Task: estimate the DFT-HSE06 result for Zn on Si's site next to interstitial Cr in diamond cubic Si in Fd-3m (charge +1, spin 3/2, about C3v symmetry, nucleus: Si with 4 Si at 2.36 to 2.40 Å and 1 Cr at 2.87 Å, 2.87 Å from the atom with the most spin, mean of 3 alike) (remark: may be spin-contaminated).
Answer: integrated spin magnetization in the atom's Voronoi volume 0.017 electrons and atomic d spin population ρ_d (PAW sphere) 0.002 electrons

Q: What does r2SCAN-D4//ωB97X-D3(BJ) give for the gas-phase dissociative electron attachment e⁻ + Co(NH2)(iPr-amd) → Co(NH2)⁻ + iPr-amd (iPr-amd: N,N'-diisopropylacetamidinato) (remark: not checked against measurements)?
A: The thermodynamic energy threshold E_thr at 0 K is 2.90 eV.

Q: What does CCSD(T)//ωB97X-D3(BJ) give for the gas-phase dissociative ionization e⁻ + NbF4(NCO) → NbF4⁺ + NCO + 2 e⁻ (remark: not checked against measurements)?
A: The thermodynamic energy threshold E_thr at 0 K is 12.07 eV.

Q: What does r2SCAN+rVV10 give for a freestanding (101)-oriented rutile GeO2 (P42/mnm) film 6 cation layers thick (2×1 surface supercell (46 Å²), each surface carrying 2 additional O as peroxo species) (remark: the same calculation in HSE06 missed its lab check; the k-mesh can miss a band edge)?
A: The ionisation potential from the bulk valence band maximum averaged over the two faces is 9.08 eV.